Calculated properties

Task: estimate the LAK on r2SCAN geometries result for an O atom (bonded to 3 In and 1 Zn; 3.06 Å from the defect) at an O vacancy holding two H (charge 0; as two H on metals; the missing O was bonded to 2 In, 1 Ga and 1 Zn; nearest metals In at 2.1 Å, In at 2.1 Å, Ga at 2.3 Å, Zn at 2.8 Å and Ga at 3.3 Å) in amorphous oxide with a metal composition of In:Ga:Zn = 3:1:2 (remark: such values missed their lab check; a learned potential made the glass; includes a lasting rearrangement of the glass).
Answer: nuclear quadrupole coupling constant C_Q of ¹⁷O 2.40 MHz